At the r2SCAN level, Al<sub>4</sub>CuInSe<sub>8</sub> (space group #5) shows an optical dielectric constant of 6.19, a lattice contribution to the permittivity ε<sub>latt</sub> of 2.73, a refractive index n of 2.49, a Δn of 0.023, a reflectance R (hν < E<sub>g</sub>) of 0.182 and an electronic polarisability of 52.5 Å³ per formula unit.
According to r²SCAN+U and HSE06, CrF<sub>5</sub>Mg (space group #15) has an optical dielectric constant of 2.18, a lattice contribution to the permittivity ε<sub>latt</sub> of 9.24, a refractive index n of 1.48, a Δn of 0.017, a reflectance R (hν < E<sub>g</sub>) of 0.037 and an electronic polarisability of 5.64 Å³ per formula unit.
At the r²SCAN and r²SCAN+rVV10 level, Al<sub>2</sub>BaCl<sub>8</sub> (space group #13) shows an optical dielectric constant of 2.52, a lattice contribution to the permittivity ε<sub>latt</sub> of 2.43, a refractive index n of 1.59, a Δn of 0.037, a reflectance R (hν < E<sub>g</sub>) of 0.052 and an electronic polarisability of 26.1 Å³ per formula unit.
According to r²SCAN+U, AgCoO<sub>2</sub> (space group #194) has an optical dielectric constant of 8.45, a lattice contribution to the permittivity ε<sub>latt</sub> of 2.24, a refractive index n of 2.91, a Δn of 0.184, a reflectance R (hν < E<sub>g</sub>) of 0.238 and an electronic polarisability of 7.42 Å³ per formula unit.
At the r2SCAN level, Zn2GaO2N (space group Cmc21) shows an optical dielectric constant of 4.70, a lattice contribution to the permittivity ε<sub>latt</sub> of 5.01, a refractive index n of 2.17, a Δn of 0.040, a reflectance R (hν < E<sub>g</sub>) of 0.136 and an electronic polarisability of 9.26 Å³ per formula unit.
According to HSE06, Ba<sub>2</sub>CrO<sub>4</sub> (space group #62) has an optical dielectric constant of 3.77, a refractive index n of 1.94, a Δn of 0.085, a reflectance R (hν < E<sub>g</sub>) of 0.102 and an electronic polarisability of 13.6 Å³ per formula unit.
At the r²SCAN+U and HSE06 level, Ba3Fe2Ge4O14 (space group C2) shows an optical dielectric constant of 3.47, a lattice contribution to the permittivity ε<sub>latt</sub> of 9.49, a refractive index n of 1.86, a Δn of 0.082, a reflectance R (hν < E<sub>g</sub>) of 0.091 and an electronic polarisability of 36.0 Å³ per formula unit.
According to HSE06, K2Mg(CO3)2 (space group R-3m) has an optical dielectric constant of 2.43, a refractive index n of 1.56, a Δn of 0.149, a reflectance R (hν < E<sub>g</sub>) of 0.048 and an electronic polarisability of 10.2 Å³ per formula unit.
According to HSE06, AlF<sub>3</sub> (space group #204) has an optical dielectric constant of 1.88, a refractive index n of 1.37, a Δn of 0.000, a reflectance R (hν < E<sub>g</sub>) of 0.025 and an electronic polarisability of 2.39 Å³ per formula unit. As measured, AlF3 (R-3c) has a refractive index of 1.38 (at 589 nm).
According to HSE06, clinopyroxene Ge<sub>2</sub>MnNaO<sub>6</sub> has an optical dielectric constant of 3.54, a refractive index n of 1.88, a Δn of 0.132, a reflectance R (hν < E<sub>g</sub>) of 0.093 and an electronic polarisability of 12.7 Å³ per formula unit.
According to r²SCAN and HSE06, AsClCu<sub>2</sub>O<sub>4</sub> (space group #11) has an optical dielectric constant of 3.63, a lattice contribution to the permittivity ε<sub>latt</sub> of 4.06, a refractive index n of 1.90, a Δn of 0.078, a reflectance R (hν < E<sub>g</sub>) of 0.097 and an electronic polarisability of 12.5 Å³ per formula unit.
According to HSE06, LuAsO4 (space group I41/amd) has an optical dielectric constant of 3.27, a refractive index n of 1.81, a Δn of 0.116, a reflectance R (hν < E<sub>g</sub>) of 0.083 and an electronic polarisability of 7.76 Å³ per formula unit.
At the r2SCAN level, dissakisite-(La) (Al<sub>2</sub>CaHLaMgO<sub>13</sub>Si<sub>3</sub>) shows an optical dielectric constant of 3.08, a lattice contribution to the permittivity ε<sub>latt</sub> of 10.1, a refractive index n of 1.75, a Δn of 0.022, a reflectance R (hν < E<sub>g</sub>) of 0.075 and an electronic polarisability of 22.7 Å³ per formula unit.
According to r2SCAN, Ca<sub>2</sub>S<sub>4</sub>Zr (space group #55) has an optical dielectric constant of 6.01, a lattice contribution to the permittivity ε<sub>latt</sub> of 30.6, a refractive index n of 2.45, a Δn of 0.220, a reflectance R (hν < E<sub>g</sub>) of 0.177 and an electronic polarisability of 23.9 Å³ per formula unit.
At the HSE06 level, Ag3PSe4 (space group I-42m) shows an optical dielectric constant of 7.44, a refractive index n of 2.73, a Δn of 0.007, a reflectance R (hν < E<sub>g</sub>) of 0.215 and an electronic polarisability of 32.1 Å³ per formula unit.
According to HSE06, calcite-type BFeO<sub>3</sub> (space group #167) has an optical dielectric constant of 4.42, a refractive index n of 2.10, a Δn of 0.069, a reflectance R (hν < E<sub>g</sub>) of 0.126 and an electronic polarisability of 5.73 Å³ per formula unit. In experiments on it, the refractive index is 2.1 (calcite type, single crystal, at 525 nm).